| Crystal | Space group | Functional | Energy relative to the P4/mmm structure [meV/atom] |
|---|---|---|---|
| Pb2ZrTiO6 | R3m | MACE-MPA-0 (machine-learned potential) | -43.67 |
| Ba2ZrTiO6 | P4mm | SevenNet-0+D3(BJ) (machine-learned potential) | -11.65 |